r2SCAN-D4//ωB97X-D3(BJ) gives the gas-phase dissociation NbO(OMe) → NbO + OCH3 (remark: not checked against measurements) a BDE(0 K) of 4.08 eV.
r²SCAN gives an O vacancy (charge +1; the missing O was bonded to 3 Ga; nearest metals Ga at 1.7 Å, Ga at 2.4 Å, Zn at 3.3 Å, Zn at 3.4 Å and Ga at 3.5 Å) in amorphous Ga-Zn-O with Ga:Zn = 2:1 (remark: not checked against measurements; a learned potential made the glass; this form is never the stable one in HSE06) a standard deviation of the complete electron paramagnetic resonance line shape from hyperfine coupling to indium, gallium and hydrogen nuclei of 128.3 mT, a standard deviation of the complete electron paramagnetic resonance line shape from hyperfine coupling to all indium, gallium and hydrogen nuclei but the single largest contributor of 4.3 mT and an unpaired-spin participation ratio relative to the cell size (about 170 atoms) of 0.025.
r2SCAN on r2SCAN+rVV10 geometries predicts that an N atom (in C6H6N; bonded to H and C, and to 2 Co of the surface) of the adsorbed product of the step aniline → NHPh* + H* (aniline dissociates at a bond to H) on bare Co(0001) (coverage 1.19 per nm²) (remark: the product may have lower forms) has a Bader charge on N in the ground state of -1.24 e, a final-state partial charge on N from Bader analysis, including the charge of the core hole of -1.23 e and a ΔN_Bader of the adsorbate (core-hole state minus ground state, overestimates charge transfer) of 0.71.
r²SCAN predicts that an O atom (of a hydroxyl; neighbours Ga at 1.89 Å (which has 4 O), Zn at 2.04 Å (5 O); H at 1.005 Å; 1.0 Å from the defect) at interstitial H (charge +1; as a hydroxyl; nearest metals Zn at 2.3 Å, Ga at 2.4 Å, Zn at 2.9 Å, Zn at 3.0 Å and In at 3.0 Å) in non-crystalline In–Ga–Zn oxide with [In]:[Ga]:[Zn] = 2:1:1 (remark: such values missed their lab check; a learned potential made the glass; the structure isn't a minimum in HSE06; the sign means little, as η is near 1) has a ¹⁷O quadrupole coupling C_Q (eQV_zz/h) of -4.20 MHz and a quadrupolar asymmetry of 0.92.
transition-state theory on r2SCAN+rVV10 (no better than guessing on published processes) gives the initial uptake of tricarbonyl(trimethylenemethane)ruthenium after the inhibitor acetic acid (100 Pa; a layer with a one-molecule gap in each cell wherever it stays) on (100)-oriented Cu2O carrying 5.6 OH/nm² in bridge sites (simulating copper's native oxide) relative to an amorphous SiO2 substrate carrying 4.1 OH/nm² (precursor at 10 Pa) (remark: this method missed its lab check on sticking probabilities; first steps on ideal surfaces, not a film's selectivity; one patch of a glass that a learned potential made; the limits are for a further step that takes 1 s or no time; the reference surface relaxed to a lower form; the slab has a lower form; this approach missed its lab check on selectivity; uptake on oxidised Cu is rough) a lower bound on log₁₀(r_Cu,ox/r_SiO2) for oxidized Cu at 150 °C of -7.1, a lower bound on log₁₀(r_Cu,ox/r_SiO2) for oxidized Cu at 250 °C of -5.9, an upper bound on log10(rox-Cu/r_SiO2) at 150 °C of -3.3 and an upper bound on log10(rox-Cu/r_SiO2) at 250 °C of -0.5.
B2GP-PLYP-D3(BJ)//ωB97X-D3(BJ) gives gaseous MoCl(CO)2 (name: dicarbonylchloromolybdenum) (remark: not checked against measurements; a ground state's spin is unsure) a vertical ionisation energy (VIE) of 8.53 eV, an adiabatic ionisation energy of 7.87 eV, an EA_v of 2.19 eV and an AEA of 2.69 eV.
CCSD(T)//ωB97X-D3(BJ) gives the gas-phase dissociative electron attachment e⁻ + SbEt → Sb + C2H5⁻ (remark: not checked against measurements) a thermochemical threshold Eth(0 K) of 2.06 eV.
GGA-PBEsol predicts that cubic SnP (r2SCAN structure) has a ⟨vF⟩ of 14.2 ×10⁵ m/s.
PBEsol on r2SCAN geometries predicts that substitutional P on the Ti site in amorphous Ti42C17N41 (mean over sites) (remark: not checked against measurements; a learned potential made the glass; sites were chosen for an easy hop of the host's atom) has a jump barrier into an adjacent titanium vacancy of 1.66 eV.
r2SCAN+rVV10//rev-vdW-DF2 predicts that RhCl(CO)2 on NH-precovered Rh(111) (4.0 NH/nm²) (1.01 nm² cell) (remark: the same calculation in rev-vdW-DF2 missed its lab check on clean surfaces; the slab's lower magnetic state isn't used) has a surface binding energy of the adsorbate, Eb (negative if bound) of -3.95 eV and an adsorption energy difference from the bare surface (positive if weaker) of 0.18 eV.
r2SCAN+rVV10 predicts that the etch step (*O)3Si(OH) + HF(g) → (*O)3SiF + H2O(g) (HF replacing OH, with a neighbouring group of the surface as the proton's relay) on α-quartz SiO2(10-10) with 7.6 vicinal silanols per nm² (1.31 nm² cell) (remark: this method missed its lab check on barriers; a higher saddle may lie on the way) has an intrinsic activation barrier (referenced to the adsorbed reactants) of 1.54 eV, a barrier height relative to the separated reactants of 0.86 eV, a reverse barrier from the adsorbed products of 1.30 eV and an overall activation energy (maximum energy rise from any state to any later state, desorption included) of 1.54 eV.
ωB97M-V//ωB97X-D3(BJ) gives the gas-phase dissociation Ni(acac)⁻ → Ni⁻ + acac (acac: acetylacetonato) (remark: not checked against measurements) a dissociation energy D_0 of 3.21 eV.
ωB97M-V//ωB97X-D3(BJ) gives the appearance of La⁺ from gas-phase LaH under electron impact (co-products: H + 2 e⁻) (remark: not checked against measurements; spin-contaminated; an atom's spin-orbit lowering may be too small) a thermochemical threshold Eth(0 K) of 8.19 eV.
DFT-LDA predicts that wurtzite Ga0.75Sc0.25N with compensating vacancies on 2.08% of the cation sites and compensating vacancies on 2.08% of the N sites (stress-free, one quasi-random Ga35Sc12N47 cell, lowest unconstrained path found for polarization reversal in 48 formula units) (remark: not checked against measurements) has a ferroelectric switching barrier of 88.3 meV per formula unit.
LC-ωPBE-D3(BJ)/SMD//B3LYP-D4 gives the aqueous cleavage of the Si-H bond of Si(OSiH3)(SiH3)2-H (a cluster model of silicon's native oxide) by water (3 further explicit waters, in pure water, associative path) (remark: this method missed its lab check) a ΔG(separated reactants → reactant complex) at 25 °C of 24.3 kJ mol⁻¹, a Gibbs free energy of the intermediate (adduct) relative to the separated reactants at 25 °C of 90.2 kJ mol⁻¹, a free energy of the second transition state (Si–H bond breaking and hydrogen transfer) with respect to the isolated reactants at 25 °C of 93.9 kJ mol⁻¹ and a Gibbs energy ΔG of the post-reactive complex relative to the reactants at infinite separation (25 °C) of -57.5 kJ mol⁻¹.
ωB97X-D3(BJ) predicts that gaseous Ni(O2CH)⁻ (triplet, anion of: (formato)nickel) (remark: a ground state's spin is unsure) has a zero-point energy EZP of 0.625 eV, a harmonic wavenumber of the lowest-frequency vibration of 138 1/cm and an ω_max (harmonic) of 2892 1/cm.
RPBE//rev-vdW-DF2 gives HN(CH3)2 on Si-terminated tetragonal WSi2(112) (remark: the same calculation in rev-vdW-DF2 missed its lab check) a surface binding energy of the adsorbate, Eb (negative if bound) of -0.70 eV and an energy of formation from CH4(g), NH3(g) and H2(g) of 1.49 eV.
r2SCAN + Boltzmann transport predicts that Pt-terminated I4/mmm-Pt2Si(101) surface, atomically flat and clean (cut with its top layer 0.82 Å above the next (Si) layer, primitive surface cell) (remark: this method missed its lab check on pure metals) has a 1 - p (0 for a specular surface) of 0.729, a one surface's contribution to (ρ − ρ0)d in a thick film, averaged over all current directions of 18.81 μΩ cm nm, a thickness-normalized surface resistivity contribution, Δρ·t per surface, thick film, [010] current direction of 17.07 μΩ cm nm, a thickness-normalized surface resistivity contribution, Δρ·t per surface, thick film, [10-1] current direction of 20.60 μΩ cm nm, a fraction of drift momentum lost in electron scattering, 1 - p, before relaxation (0 if specular) of 0.682 and a surface-scattering contribution to the resistivity–thickness product per surface, thick-film limit, for fully diffuse scattering (p = 0) of 25.82 μΩ cm nm.
PBEsol ΔSCF on r2SCAN+rVV10 geometries predicts that an F atom (bonded to Si; one of 2 alike) of intact adsorbed SiF4 on clean α-Al2O3(0001) (coverage 0.73 per nm²) (remark: its lab check passed, but had no case like this; partly dissociated, with a bond stretched by over 18%; a bond of the surface opens) has a F 1s binding energy (referenced to the vacuum level of the adsorbate-free surface, calibrated to one measured line) of 692.18 eV.
scalar-relativistic ωB97M-V gives an isolated neutral P–Zr atom pair (lowest electronic state found, relative to the separate atoms) (remark: not checked against measurements) an interaction energy at a separation of 0.2 Å of 10992.8 eV, an interaction energy at a separation of 0.25 Å of 6735.8 eV, an interaction energy at a separation of 0.3 Å of 4395.0 eV, an interaction energy at a separation of 0.35 Å of 3036.2 eV, an interaction energy at a separation of 0.4 Å of 2191.6 eV and an interaction energy at a separation of 0.45 Å of 1598.3 eV.
r2SCAN+rVV10 gives hexagonal 4H-CaHfO3 (stress-free, space group P31c) (remark: not checked against measurements; the 4H hexagonal cell's phonons weren't tested) an average Ca bond length of 2.364 Å, an ECN of Ca of 5.3, an average Hf bond length of 2.084 Å and an ECN of Hf of 5.9.
ωB97X-D3(BJ) predicts that gaseous SiH(OEt)2⁺ (singlet, cation of: diethoxohydridosilicon) has a centre-to-ligand Si–H distance of 1.457 Å, a centre-to-ligand Si–O distance of 1.551 Å, a H–Si–O angle of 115 ° and an angle between two Si–O bonds of 130 °.
ωB97X-D3(BJ) gives the gas-phase oxidative addition Ir(C2H4)(acac) + H2 → IrH2(C2H4)(acac) (acac: acetylacetonate) a reaction entropy change ΔS at 298 K and a pressure of 1 bar of -122.5 J/(mol K) and a ΔZPE_rxn of 20.1 kJ mol⁻¹.
r2SCAN + dilute-defect thermodynamics with r2SCAN vibrations gives a Ti-on-Si antisite defect (Ti_Si) in TiSi2 in Fddd (with a the shortest axis and c the longest) (remark: not checked against measurements) a log10 of the equilibrium defect concentration per lattice site at 400 °C in the stoichiometric crystal of -16.4, a log₁₀ of the thermal-equilibrium defect concentration per lattice site at 400 °C for an 0.2 at.% Si excess of -34.3 and a log₁₀ of the thermal-equilibrium defect concentration per lattice site at 400 °C for an 0.2 at.% Ti excess of -2.7.